Task: estimate the r²SCAN+rVV10 result for the Ag(110)/ML PdSe<sub>2</sub> contact (remark: the sheet didn't stay whole).
Answer: vacuum level (VL) shift due to the added sheet 0.544 eV